Computed values

With transition-state theory on RPBE//r²SCAN+rVV10, we obtain for the reaction Zn-O-H* + GaMe3 → Zn-O-GaMe2* + CH4 (next cycle's ligand exchange; following O-H* + ZnMe2 → O-ZnMe* + CH4 and then O-ZnMe* + H2O → O-Zn(OH)* + CH4; the grafted Zn is bonded to one O and one OH of the surface) on α-cristobalite SiO2(101) with 4.9 single silanols per nm² (1.63 nm² cell) (remark: r2SCAN+rVV10 missed its lab check on barriers; a higher saddle may lie on the way; a lower path may exist) a decadic logarithm of the rate of passage over the barrier (s⁻¹ per empty site) starting from gas at 1 Torr and 100 °C of -11.3, a decadic logarithm of the rate of passage over the barrier (s⁻¹ per empty site) starting from gas at 1 Torr and 200 °C of -8.8, a decadic logarithm of the rate of passage over the barrier (s⁻¹ per empty site) starting from gas at 1 Torr and 300 °C of -7.2, a decadic logarithm of the rate of passage over the barrier (s⁻¹ per empty site) starting from gas at 1 Torr and 400 °C of -6.1, a log10 surface reaction rate constant (s⁻¹, from the adsorbed state, 100 °C) of -0.7 and a log10 surface reaction rate constant (s⁻¹, from the adsorbed state, 200 °C) of 2.1.